First-principles data

crystal & symmetry & system & theory & calculated energy gap [eV] \\
\hline
B1 Ba1 O3 & No. 1 & 4.5 GPa & DFT (LDA) & 3.24 \\
methane (CH$_4$) & No. 217 & 1 GPa & r²SCAN+D4 & 8.72 \\